Calculated properties

- β-Ga2O3 (010) surface without adsorbates, surface Ga atom (bonded to 3 O, and to F of the adsorbate; 0.1 Å above the adsorbate-free surface's top heavy atom) beside reacted MoF6 (split into F4Mo (on Ga and O) and 2 × F (on Ga)), adsorbed at an areal density of 0.73/nm²: r2SCAN ΔSCF on r2SCAN+rVV10 geometries (remark: its lab check passed, but had no case like this; the surface is metastable, as it has a lower form; its calibration, in a metal, may not carry over; other products may be lower) Ga 2p3/2 binding energy (referenced to the vacuum level of the adsorbate-free surface, calibrated to one measured line) 1122.62 eV